{"formula": "Mg1 O1", "sg": "Fm-3m", "case": "sulfur replacing oxygen, charge +1, spin 1/2, about D2h symmetry, nucleus: Mg with 6 O at 2.10 to 2.11 Å, 3.63 Å from the atom with the most spin, mean of 4 alike", "xc": "DFT-HSE06", "magnesium-25 quadrupole coupling constant eQV_zz/h [MHz]": -0.39, "N↑ − N↓ in the atom's Voronoi cell [electrons]": -0.002}
{"formula": "theta-Al2O3", "case": "magnesium replacing aluminum, charge +1, spin 1, on the Al site with 6 O at a mean 1.93 Å, about Cs symmetry, nucleus: Mg with 6 O at 1.94 to 2.12 Å, part of the defect, 2.11 Å from the atom with the most spin", "xc": "DD-PBE0 on HSE06 geometries", "magnesium-25 quadrupole coupling constant eQV_zz/h [MHz]": -10.7, "N↑ − N↓ in the atom's Voronoi cell [electrons]": -0.007}
{"formula": "4H-SiC", "sg": "P63mc", "case": "Mg on Si's site next to P on Si's site, 4H polytype, charge 0, spin 1/2, on the quasi-cubic site of Si and the quasi-cubic site of Si, about C1 symmetry, nucleus: Mg with 4 C at 2.06 to 2.19 Å, part of the defect, 2.19 Å from the atom with the most spin", "xc": "DD-PBE0 on HSE06 geometries", "magnesium-25 quadrupole coupling constant eQV_zz/h [MHz]": 15.6, "N↑ − N↓ in the atom's Voronoi cell [electrons]": 0.048}
{"formula": "monoclinic ZrO2", "sg": "P21/c", "case": "nitrogen replacing oxygen neighboring magnesium replacing zirconium, charge 0, spin 1/2, on the O site with 3 Zr at a mean 2.09 Å, about C1 symmetry, nucleus: Mg with 6 O at 2.01 to 2.30 Å and 1 N at 2.39 Å, part of the defect, 2.39 Å from the atom with the most spin", "xc": "DFT-HSE06", "magnesium-25 quadrupole coupling constant eQV_zz/h [MHz]": 5.45, "quadrupolar asymmetry parameter ηQ": 0.51, "N↑ − N↓ in the atom's Voronoi cell [electrons]": 0.011, "site-projected net spin of s character (PAW sphere) [electrons]": -0.001, "Nd↑ − Nd↓ in the atom's PAW sphere [electrons]": 0.002}
{"formula": "monoclinic HfO2", "sg": "P21/c", "case": "C on O's site next to Mg on Hf's site, charge +1, spin 1/2, on the O site with 3 Hf at a mean 2.08 Å, about C1 symmetry, nucleus: Mg with 6 O at 1.97 to 2.46 Å and 1 C at 2.16 Å, part of the defect, 2.16 Å from the atom with the most spin", "xc": "DD-PBE0 on HSE06 geometries", "magnesium-25 quadrupole coupling constant eQV_zz/h [MHz]": 10.7, "N↑ − N↓ in the atom's Voronoi cell [electrons]": 0.049}